When a Zn atom (bonded to 6 O at 2.02 to 2.36 Å) in glassy InGaZnO4 (pristine, quenched model 5) is calculated with HSE06 on r²SCAN geometries (remark: such values missed their lab check; a learned potential made the glass), the ⁶⁷Zn quadrupolar coupling constant C_Q is 16.1 MHz.